- ScRuGe(10-10) surface (P-62m), slab thickness = 5.9 Å: r2SCAN (remark: doubtful: it includes the strain energy of another functional's geometry) surface energy 2.1 J/m2
- CSi2 (Imma), (110) surface, 5.1 Å film: PET-OMat-S (machine-learned potential) surface energy 1.0 J/m2
- HgCd2ZnO4(11-20) surface (P3m1), slab thickness = 8.7 Å: PBEsol surface energy 0.5 J/m2
- RuB2 (Pmmn), (100) surface, 4.3 Å film: PET-OMAD-S (machine-learned potential) surface energy 2.9 J/m2
- WNb(010) surface (Cmmm), slab thickness = 18.2 Å: PBE surface energy 2.6 J/m2
- monoclinic Cu2GeS3 (Cc), (010) surface, 11.3 Å film: PBE surface energy 0.4 J/m2
- AlBN2(010) surface (Cm), slab thickness = 6.7 Å: r2SCAN surface energy 2.2 J/m2
- Ga2AlP3(100) surface (I-4m2), slab thickness = 7.7 Å: MACE-MPA-0 (machine-learned potential) surface energy 0.7 J/m2